Formula, Symmetry, Case, Method, Remark, Result, measured
PbTiO₂S, "P4mm, No. 99", -, DFT-PBEsol, -, calculated lowest direct bandgap 1.366 eV, -
D022 tantalum trialuminide, -, at a pressure of 16 GPa, DFT-PBEsol, -, volume change -9.062 %, -
SnHgSeTe, -, "sheet, +2.25% biaxial strain in its plane", DFT-PBE, -, calculated lowest direct bandgap 0.494 eV, -
KLiNb₂O₆, "C2, No. 5", +2.4% (001) biaxial strain, rSCAN, doubtful, reciprocal of the direction-averaged inverse hole effective mass 1.949 m_0, -
hcp Zn, P63/mmc, +2.25% biaxial strain in the (11-20) plane, SevenNet-l3i5 (machine-learned potential), without LO-TO splitting, highest-frequency Γ mode without LO–TO splitting 120 1/cm, "unstrained Zn (hcp, P63/mmc): highest zone-centre phonon 4.57 THz, or 152 cm⁻¹ (80 K, Γ3+ mode)"
Cs₂PbSnCl₆, "P4/mmm, No. 123", -, SCAN, -, calculated VBM–CBM gap 1.69 eV, -
stannite copper cadmium tin selenide, -, at a pressure of 1 GPa, hybrid DFT (HSE06), -, calculated VBM–CBM gap 0.33 eV, "Cu2CdSnSe4 (tetragonal, I-42m) at ambient pressure: band gap 0.89 eV"
PbSnSeTe, "P4/mmm, No. 123", [110] axis strained uniaxially by -2%, DFT (LDA), -, mean transverse strain ε_trans 0.077 %, -
In₄S₃Se₃, "P2/m, No. 10", +3% (001) biaxial strain, r²SCAN+D3(BJ), -, "E(ε) − E(0) 17.61 meV per atom; average in-plane normal stress (+ tensile, − compressive) 3.725 GPa", -
Bi₂TeSe, "P3m1, No. 156", -, MACE-MPA-0+D3(BJ) (machine-learned potential), -, elastic modulus C44 26.61 GPa, -
RuCo₂, "P3̄m1, No. 164", same cell size and shape as FeCo₂, DFT-PBEsol, -, c-axis Drude plasma frequency 7.047 eV; (ρλ)_avg over directions 4.022 10⁻¹⁶ Ω m²; basal-plane resistivity scaling figure of merit (ρ0λ) 3.775 10⁻¹⁶ Ω m²; ρλ along the c-axis 4.629 10⁻¹⁶ Ω m², -
Mg₄Zn₃O₇, "R3̄m, No. 166", -, MACE-MPA-0 (machine-learned potential), without LO-TO splitting, highest-frequency Γ mode without LO–TO splitting 572 1/cm, -
Ba2FeNbO6, P4/mmm, -, DFT-PBEsol, not the ground state, D(E) averaged from about 0.2 eV below to about 0.2 eV above EF 0.259 states/eV per atom; spin polarisation near the Fermi level -41.32 %; GH 88.68 GPa; Young's modulus E in the Hill approximation 219.3 GPa; elastic modulus C11 309.5 GPa; elastic modulus C12 92.15 GPa, -
YIn4N5, R-3m, -, PET-MAD-S 1.6 (machine-learned potential), -, elastic modulus C44 86.55 GPa; Poisson's ratio (Hill) 0.265; polycrystalline longitudinal elastic wave velocity vl 6.261 km/s; transverse wave speed cT in a polycrystalline solid 3.539 km/s; θD^el 499.2 K, -
CoMn₃Te₄, "P3̄m1, No. 164", -, DFT-PBEsol, not the ground state, volume per atom 19.4 Å3/atom, -
Cs₂AgBiBr₆ (cesium silver bismuth bromide), "P4/mmm, No. 123", "P4/mmm-ordered, unlike-pair fraction 33%", DFT-PBEsol, -, energy relative to the Fm3̄m ordering 53.03 meV per atom, -